AuMg5Ga4 (space group R-3m) by PET-MAD-S 1.6 (machine-learned potential) => bulk modulus 55 GPa
chrysene (C₁₈H₁₂) by r2SCAN+D3(BJ) => mean electron effective mass 1.27 m_e
Al₅Co₂Ni (space group #166), at 3 GPa by PBEsol => net magnetic moment 0.38 μB/atom
CFN (space group #59), at 1.5 GPa by HSE06+D3 (remark: without LO-TO splitting) => highest zone-center phonon frequency 2469 cm-1
Cl₆InNa₃ (space group #146) by SCAN (remark: doubtful) => hole mass (harmonic mean over directions) 4.343 m_e
Mg2Zn3Se3Te2 (space group R3m) by GW (G0W0 from r2SCAN) => computed band gap 1.83 eV
CsHg₂Sb₂Tl (space group #164) by r2SCANh => computed band gap 0.19 eV
Ag₂RaSiTe₄ (space group #23) by r²SCAN (remark: doubtful: the gap is so narrow that the bands may be inverted) => mean electron effective mass 0.35 m_e
Co₃Ni₃Pd₂ (space group #156) by TM (remark: doubtful: it includes the strain energy of another functional's geometry) => formation energy 0.09 eV/atom
Nb₂Ru (space group #140) by SevenNet-l3i5 (machine-learned potential) => elastic constant C44 6.14 GPa, Poisson's ratio (Hill average) 0.475
PbCd2SnSe4 (space group C2) by HSE06 => computed band gap 0.36 eV
SrHg2Ga2 (space group P4/nmm), -1% biaxial strain in the (110) plane by r²SCAN => lattice constant a 4.560 Å, lattice constant c 11.32 Å, density 8.864 g/cm³, mean distance to the nearest neighbour 2.830 Å, shortest distance from Ga to its first shell of neighbours 2.612 Å, longest distance from Ga to its first shell of neighbours 2.752 Å
3R-tantalum carbosulfide (space group #166), +1% biaxial strain in the (0001) plane by HSE06+D3(BJ) => computed band gap 0.00 eV
SrCdSSe (space group R3m) by PBEsol => formation energy -1.27 eV/atom
AgCuK₂Te₂ (space group #187) by PBEsol => lowest optical phonon at the zone centre (negative if imaginary) 38.02 cm⁻¹
SrCo2O3 (space group Cmmm), +2.25% shear strain between [001] and [010] by HSE03 (remark: doubtful) => net magnetic moment 0.60 μB/atom
Mg₂SSe (space group #115), -3% uniaxial strain along [100] by PBEsol+D3(BJ) => mean electron effective mass 0.24 m_e
LuCuO3 (space group Pbcm), +2.25% shear strain between [010] and [001] by r²SCAN (remark: doubtful) => mean electron effective mass 4.38 m_e
Al₅PtTi₄ (space group #123) by PET-OMat-S (machine-learned potential) => formation energy -0.52 eV/atom
BiCsInK (space group #160), at 0.5 GPa by HSE06 => computed smallest direct gap 0.998 eV, hole mass (harmonic mean over directions) 0.578 m_e
carbon disulphide (CS₂) (space group #136), at 3 GPa by r2SCAN+rVV10 => volume 21.0 Å³/atom
AlCa₄Ni₄ (space group #12) by r2SCAN+rVV10 => volume 20.1 Å³/atom
Ge₃Hf₂SiTa₆ (space group #5) by OFR2 => density of states within about 0.4 eV of the Fermi level 0.556 states/eV per atom
Mo₈Ni (space group #139) by PBEsol => lowest optical phonon at the zone centre (negative if imaginary) 76.12 cm⁻¹